Calculated properties

Q: What does r2SCAN meta-GGA give for K₂SrMnV₂O₈ in P-3m1?
A: The highest spin magnetic moment among all atomic sites is 4.459 Bohr magnetons.

Q: What does r2SCAN meta-GGA give for the sodium nickel chromium fluoride Na₂NiCrF₇ in Imma (biaxially strained by -1.5% in the (001) plane)?
A: The highest spin magnetic moment among all atomic sites is 2.879 Bohr magnetons, the elastic strain energy is 3.045 meV atom⁻¹ and the mean in-plane normal stress in the tension-positive convention is -2.272 GPa.

Task: estimate the M08-SO result for Rb₂CuBrCl₂I in Amm2 (remark: not the ground state).
Answer: highest spin magnetic moment among all atomic sites 0.633 Bohr magnetons

Q: What does r²SCAN50 give for LaCmBr₃Cl₃ in P-6 (+3% axial strain in the [11-20] direction)?
A: The highest spin magnetic moment among all atomic sites is 6.655 Bohr magnetons.

Q: What does HSE06 hybrid DFT give for FeCu₃C₆N₆ in P-31m (ε_biax = -1.5% in the (11-20) plane, all other strains zero)?
A: The highest spin magnetic moment among all atomic sites is 0.923 Bohr magnetons.

Q: What does HSE06 hybrid DFT give for the gallium vanadium selenide GaVSe₄ in P2₁2₁2?
A: The highest spin magnetic moment among all atomic sites is 1.743 Bohr magnetons.

Task: estimate the DFT-LDA result for the chromium gold selenide Cr₂AuSe₄ in Fd-3m (parallel magnetic moments).
Answer: highest spin magnetic moment among all atomic sites 2.595 Bohr magnetons

Task: estimate the GGA-PBEsol result for the barium magnesium iron oxide Ba₃MgFe₂O₉ in P-3m1.
Answer: highest spin magnetic moment among all atomic sites 2.213 Bohr magnetons

Q: What does DFT-LDA give for RbCaVI₂Cl₄ in C2 (ferromagnetic order)?
A: The highest spin magnetic moment among all atomic sites is 1.789 Bohr magnetons.

Task: estimate the r2SCAN meta-GGA result for NaPuCO₅ in P6₃/mmc (biaxially strained by +2.4% in the (11-20) plane).
Answer: highest spin magnetic moment among all atomic sites 2.420 Bohr magnetons, elastic strain energy 3.964 meV atom⁻¹ and mean in-plane normal stress in the tension-positive convention 1.966 GPa

Q: What does HSE06 hybrid DFT give for HMnOI in Pmc2₁ (biaxially strained by -3% in the (010) plane)?
A: The highest spin magnetic moment among all atomic sites is 4.571 Bohr magnetons.

Task: estimate the HSE12 result for the barium indium vanadium fluoride BaInVF₆ in P3m1 (parallel magnetic moments).
Answer: highest spin magnetic moment among all atomic sites 1.539 Bohr magnetons